First-principles data

beta-carborundum, nitrogen-vacancy pair (NC–VC), ground-state structure at each charge state q by r2SCAN meta-GGA (remark: not checked against measurements) → transition level above valence band (+1/0) 1.45 eV, pressure coefficient of the transition level's height above the valence band (+1/0) 13 meV/GPa, pressure coefficient of the transition level's depth below the conduction band (+1/0) -16 meV/GPa
tetragonal barium titanium oxide, substitutional chlorine on the oxygen site (ClO), Wyckoff 1b site, 2-fold coordinated by Ti, mean neighbour distance 2.05 Å by HSE06 hybrid DFT (remark: the perfect host is probably unstable at 0 K; the host's gap is unsure; this method missed its lab check) → transition level above valence band (+1/0) 3.18 eV, transition level below conduction band (+1/0) 0.19 eV
Se on Sn's site in free-standing monolayer SnSe (puckered) by r2SCAN+rVV10 (remark: the same atoms are lower as another defect; an unsure charge correction; such values missed their lab check) → transition level above valence band (0/-2) 0.41 eV, transition level below conduction band (0/-2) 0.98 eV, transition level relative to the vacuum level (0/-2) -4.25 eV
β-Si3N4 (space group P63/m), interstitial Ir, net spin 0 μB at charge +3 and 1 μB at charge +2 by HSE06 hybrid DFT → transition level above valence band (+3/+2) 0.56 eV, transition level below conduction band (+3/+2) 5.20 eV
trigonal yttrium oxide fluoride, substitutional tungsten on the yttrium site (WY) by DD-RSH-CAM (remark: spin-orbit coupling matters here, and is left out; less sure for a partly filled d or f shell; an unsure finite-size correction; the carriers may be the host's own; a charge may not be stable; the host's gap may be too wide) → transition level above valence band (-2/-5) 8.09 eV, transition level below conduction band (-2/-5) 0.43 eV
α-arsenic(III) telluride (space group C2/m, No. 12), substitutional phosphorus on the tellurium site (PTe), Wyckoff position 4i, 3-fold coordinated by As, average bond length 2.80 Å by HSE06 + a hydrogenic model with r2SCAN's band mass (remark: spin-orbit coupling matters here, and is left out; not converged with the cell's size; this method missed its lab check) → transition level above valence band (0/-1) 0.00 eV, transition level below conduction band (0/-1) 0.76 eV
ZnTe (space group F-43m), interstitial Al by DD-RSH-CAM (remark: a lower state may be missing; the guest may have taken a host atom's site; spin-orbit coupling matters here, and is left out; this method missed its lab check) → transition level above valence band (+2/+1) 0.95 eV, transition level below conduction band (+2/+1) 1.86 eV, transition level above valence band (+1/-1) 2.45 eV, transition level below conduction band (+1/-1) 0.36 eV
cubic indium(III) arsenide (space group F-43m, No. 216), substitutional tantalum on the indium site (TaIn) by DD-RSH-CAM (remark: spin-orbit coupling matters here, and is left out; less sure for a partly filled d or f shell; this method missed its lab check) → transition level above valence band (+2/+1) 0.33 eV, transition level below conduction band (+2/+1) 0.20 eV
B-niobia (space group C2/c, No. 15), substitutional tin on the niobium site (SnNb) by HSE06 hybrid DFT (remark: the host's gap is unsure; not checked against measurements) → transition level above valence band (0/-1) 1.02 eV, transition level below conduction band (0/-1) 3.15 eV
low quartz (silicon dioxide), nitrogen at an interstitial site (N(i)), μ_tot(q = -1) = 0 μB, μ_tot(q = -2) = 1 μB, q = -1 in a metastable atomic configuration by HISS (remark: one charge is never the lowest (negative U); this method missed its lab check) → transition level above valence band (-1/-2) 7.07 eV, transition level below conduction band (-1/-2) 1.91 eV
O substitutional at the Bi site of freestanding single-layer BiOCl by r2SCAN+rVV10 (remark: the carrier is lower when delocalised; the same atoms are lower as another defect; one charge is never the lowest in HSE06 (negative U); such values missed their lab check) → transition level above valence band (+2/+1) -0.01 eV, transition level below conduction band (+2/+1) 3.21 eV, transition level relative to the vacuum level (+2/+1) -7.72 eV
free-standing 2H-MoS2 monolayer with C replacing one S atom and a neighbouring S atom missing from the same plane by dielectric-dependent range-separated hybrid r2SCAN (remark: such values missed their lab check) → transition level above valence band (+1/0) 0.24 eV, transition level below conduction band (+1/0) 2.52 eV, transition level relative to the vacuum level (+1/0) -6.42 eV, transition level above valence band (0/-1) 1.58 eV, transition level below conduction band (0/-1) 1.18 eV, transition level relative to the vacuum level (0/-1) -5.08 eV
free-standing InSe monolayer with an Bi adatom by HSE06 hybrid DFT (remark: the carrier is lower when delocalised; the same atoms are lower as another defect; such values missed their lab check) → transition level above valence band (0/-1) 2.72 eV, transition level below conduction band (0/-1) -0.45 eV, transition level relative to the vacuum level (0/-1) -3.72 eV
CuAu-ordered GaAlAs2 (space group P-4m2), O on As's site, an ordered alloy by DD-RSH-CAM (remark: this method missed its lab check) → transition level above valence band (+1/-1) 1.11 eV, transition level below conduction band (+1/-1) 0.92 eV
one extra Mg atom in amorphous SiC:H containing 42% H, averaged over the lowest-energy site in each cell by r2SCAN+rVV10 on r2SCAN geometries (remark: not checked against measurements; the glass is a bond-switching model) → transition level above valence band (+2/0) 0.56 eV
intralayer interstitial Fe in free-standing monolayer SnS2 (1T phase) by rev-vdW-DF2 (remark: the same atoms are lower as another defect; such values missed their lab check) → transition level above valence band (+1/0) 0.77 eV, transition level below conduction band (+1/0) 0.71 eV, transition level relative to the vacuum level (+1/0) -6.17 eV